Within SOGGA, HfCuSiAs (P4/nmm) is found to have an electronic density of states near the Fermi level (within about 0.2 eV) of 0.175 states/eV per atom.